First-principles data

1. monoclinic KTlHfTiTe4 (space group P2/m), (001) face: DFT (r2SCAN) surface energy σ 0.28 J m⁻²
2. orthorhombic hafnium copper silicide Hf2CuSi3 (space group Cmcm): DFT (r2SCAN) total magnetic moment per atom 0.00 μ_B/atom
3. tetragonal intermetallic Cr2CoGa2 (space group I4/mmm): BEEF-vdW volume 12.7 A^3/atom
4. monoclinic SrCaFeNbO6 (space group Cc): DFT (r2SCAN) formation energy from the elements -2.85 eV/atom
5. hexagonal intermetallic Fe2Ga (space group P63/mmc): DFT (r2SCAN) volume 12.6 A^3/atom
6. rhombohedral intermetallic Co3Ni4Pd (space group R-3m): DFT (r2SCAN) crystal density 9.55 g/cm³, ΔE vs. competing phases 77 meV/atom, atomisation energy per atom 4.56 eV/atom, total DOS at the Fermi energy 0.89 per eV per atom
7. Ge3Si4P2S3 (space group C222): r2SCAN+rVV10 total magnetic moment per atom 0.00 μ_B/atom
8. TlBiSe2 (space group P63/mmc): r2SCAN+rVV10 total magnetic moment per atom 0.00 μ_B/atom